First-principles data

At the SevenNet-l3i5 (machine-learned potential) level, monoclinic Fe2CoNi8 (space group No. 12) (remark: without LO-TO splitting) shows a highest phonon wavenumber at q = 0 (without LO–TO splitting) of 259 cm-1.